| compound | symmetry | system | theory | remark | result |
|---|---|---|---|---|---|
| rhombohedral Sr3CuAg2As3 | R32 | -3% biaxial strain parallel to (10-10), zero out-of-plane strain | r2SCAN meta-GGA | - | frequency of the lowest Γ-point optical mode (negative values denote imaginary frequencies) 70.75 cm⁻¹ |
| trigonal ordered Mg0.5Zn0.5S | P3m1 | uniaxial strain ∥ [1-100]: +3% | PET-MAD-S 1.6 (machine-learned potential) | - | atomic volume 21.4 Å3/atom |
| Zn2GeSiN4 | I-42m | - | DD-RSH-CAM | - | computed energy band gap 3.72 eV |
| monoclinic Mg2HgI6 | C2/m | - | r2SCAN+rVV10 | - | D_calc 5.307 g/cm³; average nearest-neighbor distance ⟨dNN⟩ 2.938 Å; unit-cell edge length a 18.40 Å; lattice constant b 4.191 Å; unit-cell parameter c 8.433 Å; lattice angle β of the conventional cell 103.5 ° |
| tetragonal HfNb2Mo | P4/mmm | strained +3% in shear between [001] and [100] | r2SCAN meta-GGA | - | frequency of the lowest Γ-point optical mode (negative values denote imaginary frequencies) 103.8 cm⁻¹ |
| tetragonal BaRh2Ge2 | I4/mmm | - | BEEF-vdW | - | atomic volume 21.8 Å3/atom |
| cubic RbKS | F-43m | - | r2SCAN meta-GGA | - | frequency of the lowest Γ-point optical mode (negative values denote imaginary frequencies) 102.9 cm⁻¹; lattice thermal conductivity at 300 K, averaged over x, y and z 2.201 W m-1 K-1; isotopically pure lattice thermal conductivity κ_pure at 300 K, averaged over x, y and z 2.207 W m-1 K-1 |
| ZrVNb2N4 | Pmm2 | - | LAK | - | electronic DOS in a window of about ±0.2 eV centered on the Fermi energy 0.448 states/eV per atom |
| orthorhombic Mo2PtRh | Pmm2 | - | DFT (PBEsol) | - | formation energy from the elements -0.31 eV atom⁻¹ |
| tetragonal AlB3N4 | P-4m2 | +3.6% biaxial strain parallel to (001), zero out-of-plane strain | DFT (PBEsol) | - | computed minimum direct band gap 3.127 eV |
| cubic ordered NbGe0.25Sn0.75 | P-43m | - | HSE06 hybrid DFT | - | computed energy band gap 0.00 eV |
| orthorhombic TiVWSi6 | Fmm2 | - | r2SCAN-L | - | electronic DOS in a window of about ±0.2 eV centered on the Fermi energy 0.298 states/eV per atom |
| monoclinic ordered In0.25Al0.25Ga0.5Te0.25Se0.75 | Cm | - | r2SCAN+D3(BJ) | without LO-TO splitting | highest optical phonon frequency at Γ 378 cm⁻¹ |
| tetragonal Sr2CdMoO6 | I4/m | constrained to the Sr2ZnMoO6 lattice | HSE06 hybrid DFT | - | computed energy band gap 3.79 eV |
| monoclinic ordered AgAlS0.5Te0.5Se | C2 | (001) biaxial strain, ε = +0.5% | DFT (PBEsol) | - | ΔE vs. the undeformed cell 0.278 meV/atom; ⟨σ∥⟩ (tension positive) 0.364 GPa |
| tetragonal Ta2W2Ag | I4/mmm | - | r2SCAN meta-GGA | - | formation energy from the elements 0.25 eV atom⁻¹ |